Calculations on VNaN$_{2}$ [#129] with r2SCAN yield a net magnetic moment μ of 0.00 μB/atom.
Calculations on a (001) slab of AuThLa [#62] with r2SCAN+rVV10 yield a surface energy γ of 1.31 J m-2.
With r2SCAN, we obtain for a (001) slab of VScGe [#139] a work function Φ of 2.85 eV.
Calculations on tetragonal Cs3ZnH5 [No. 140] with r2SCAN yield an enthalpy of formation of -0.33 eV/atom.
Calculations on gallium-doped germanium with a dopant concentration of 10^19.92 cm⁻³, grown at 720 °C under a hydrogen partial pressure of 10^−1 bar and subsequently annealed at 300 °C with VASP (PBEsol with hybrid band edges) yield a log10 hole carrier concentration (cm-3) of 19.92, an acceptor depth of 0.00817 eV, a log₁₀ of the concentration of compensating charges in cm⁻³ of 12.18 and a chemical-potential supersaturation of -0.353 eV.
With r2SCAN+rVV10, we obtain for OsSrO$_{5}$ [#14] an enthalpy of formation of -1.73 eV/atom.
With r2SCAN+rVV10, we obtain for chalcopyrite AlLiTe$_{2}$ a crystallographic density D$_{x}$ of 4.03 g/cc, an energy above the convex hull of competing phases of -56 meV per atom and a cohesion energy of 3.41 eV/atom.
With r2SCAN, we obtain for boron in silicon (001) strained by +2.5% and exposed to arsenic at Δμ = −0.37 eV a surface-clearing potential of -0.907 eV, a mean surface stress ⟨f⟩ of 1.99 N/m, a distance to the nearest phase transition of 0.49 eV and an energy change upon segregation ΔE$_{seg}$ of -0.163 eV.
With HSE06, we obtain for BaRb$_{2}$H$_{4}$ [#122] a calculated lowest direct bandgap of 3.94 eV.
With RPBE, we obtain for Ir/Re/Ru(0001), 45 °C, 100 Pa a minimum site-exchange energy with the second layer of 0.34 eV and an OH + H reaction barrier of 0.51 eV.
With r2SCAN, we obtain for the (001) surface of Ba3Pd2Ag2 [Immm] a surface energy γ of 0.36 J m-2.
Calculations on scheelite-type TcAgO$_{4}$ with r2SCAN yield a crystallographic density D$_{x}$ of 5.52 g/cc, an energy above the convex hull of competing phases of -154 meV per atom and a cohesion energy of 4.64 eV/atom.
Calculations on H$_\text{i}$ in Cu$_{2}$LiI$_{3}$ [#156] with the study of a defect (r2SCAN+rVV10, against HSE06's band edges) yield a defect formation enthalpy at mid-gap E$_{F}$ under the growth conditions most favourable to the defect of 1.21 eV.
With VASP (PBEsol with hybrid band edges), we obtain for GeO2, doped with 10^15 cm⁻³ In, grown at 1000 °C with anion share 1 and 10^0 bar of hydrogen, annealed at 1000 °C (remark: hydrogen from H2 or its compound with the anion, whichever gives it the lower chemical potential) an acceptor depth of 0.112 eV.
Calculations on VBiPbO$_{5}$ [#12] with r2SCAN yield an average volume per atom of 15.2 A^3/atom.
With RPBE, we obtain for the Pt overlayer on Ru(0001) at a temperature of 300 °C and a pressure of 5000 Pa (remark: counted from water less hydrogen) a ΔE_O of 2.26 eV.
With r2SCAN, we obtain for ZnCuPt$_{2}$ [#225] a net magnetic moment μ of 0.00 μB/atom.
Calculations on the (101) surface of MgCoGa2 [Pnma] (no spin) with r2SCAN yield a work function Φ of 3.46 eV.
With PBEsol, we obtain for Ni2P [Pnma] a calculated E$_{gap}$ of 0.00 eV. Measurements on Ni2P (P-62m) find a band gap of 0 eV (metallic, no gap).
With r2SCAN+rVV10, we obtain for RhAgRb$_{2}$Cl$_{6}$ [#164] a crystallographic density D$_{x}$ of 3.70 g/cc, an energy above the convex hull of competing phases of 14 meV per atom and a cohesion energy of 3.31 eV/atom.
Calculations on LiBrO3 [P213] with r2SCAN yield an enthalpy of formation of -0.61 eV/atom. Measurements on LiBrO3 (phase not stated) find a formation enthalpy of -356.5 kJ/mol (single crystal).
With r2SCAN, we obtain for interstitial H in Pd8Sb3 [R-3c] a binding energy E$_{b}$ of one inserted H atom of -0.39 eV, a relaxation volume Ω$_{rel}$ of an interstitial hydrogen atom of 4.6 Å³ and a M$_{tot}$(host cell + one H atom) − M$_{tot}$(host cell) of 0.00 μ_B.
With r2SCAN+rVV10, we obtain for RbIF [#139] a net magnetic moment μ of 0.00 μB/atom.
With HSE06, we obtain for SnHfO$_{4}$ [#47] a calculated lowest direct bandgap of 3.87 eV.